First-principles data

Zn4SSe2Te [Pmm2] | DFT-PBEsol | shear sound speed (polycrystalline) 2.321 km s⁻¹ | ΘD (elastic) 272.2 K